Simulation summary

* wurtzite GaN (P6₃mc), pair made of a B substitutional on Ga and a Mn substitutional on Ga (BGa–MnGa), charge -1, spin 5/2, about C1 symmetry, nucleus: Ga with 4 N at 1.91 to 1.96 Å, 3.17 Å from the atom with the most spin, mean of 2 alike: HSE06 (remark: the isotropic part lacks core polarization) principal value of A(⁶⁹Ga) closest to zero 7.13 MHz, ⁶⁹Ga principal hyperfine coupling constant (second largest in magnitude) 7.88 MHz, ⁶⁹Ga A-tensor eigenvalue of largest magnitude 9.37 MHz